DFT results

| compound | symmetry | system | theory | remark | result |
|---|---|---|---|---|---|
| tetragonal HfNi₂Si₂ | I4/mmm | (100) slab, 7.4 Å thin film | DFT (PBEsol) | - | average DOS within approximately ±0.2 eV of the Fermi level 0.825 states/eV per atom |
| orthorhombic IrCu₃Al₅ | Imm2 | (010) slab, 6.5 Å thin film | DFT (PBE) | doubtful: the k-mesh, or the interpolation on it, may be too coarse | average DOS within approximately ±0.2 eV of the Fermi level 0.335 states/eV per atom |
| orthorhombic TiCoCu₂ | Pmmm | - | revPBE | - | average DOS within approximately ±0.2 eV of the Fermi level 0.609 states/eV per atom; average band velocity magnitude at EF 3.227 10⁵ m/s; spin polarisation of the electronic states near the Fermi level -18.25 %; largest on-site spin moment 0.652 μB |
| monoclinic TiTaGeSi₃ | C2 | - | DFT (PBE) | - | average DOS within approximately ±0.2 eV of the Fermi level 0.271 states/eV per atom |
| TiCrH | Amm2 | (010) surface, 4.8 Å film | DFT (PBEsol) | doubtful | average DOS within approximately ±0.2 eV of the Fermi level 0.906 states/eV per atom |
| orthorhombic NiSi | Pnma | - | DFT-LDA | - | average DOS within approximately ±0.2 eV of the Fermi level 0.240 states/eV per atom |
| marcasite-type CuSe₂ | - | (010) slab, 18.7 Å thin film | r2SCAN+rVV10 | - | average DOS within approximately ±0.2 eV of the Fermi level 0.514 states/eV per atom |
| orthorhombic Si₅C | Imm2 | - | DFT (PBE) | - | average DOS within approximately ±0.2 eV of the Fermi level 0.071 states/eV per atom |
| 1T-TiSe₂ | - | nanosheet, 4 ML | rSCAN | - | average DOS within approximately ±0.2 eV of the Fermi level 0.236 states/eV per atom |
| CoAl₅ | - | thin film exposing the (001) face, ≈13-Å-thick layer, film plane {111} in the underlying cubic frame, outermost Al exchanged for In | PW91 | - | average DOS within approximately ±0.2 eV of the Fermi level 0.563 states/eV per atom |
| tetragonal Ga₃NSb₂ | I4̄m2 | (100) slab, 7.8 Å thin film | RPBE | - | average DOS within approximately ±0.2 eV of the Fermi level 0.161 states/eV per atom |
| orthorhombic TiGaSb | Fdd2 | (100) slab, 7.9 Å thin film | DFT (PBEsol) | - | average DOS within approximately ±0.2 eV of the Fermi level 0.850 states/eV per atom |